According to optB88-vdW//rev-vdW-DF2, CH2C(O)CHC(CH)O* + O* → CH2C(O)CHC(C)O* + OH* on Co(0001) (remark: the same calculation in rev-vdW-DF2 missed its lab check) has an E_TS − E_IS, with the reactants adsorbed separately as the initial state of 1.50 eV.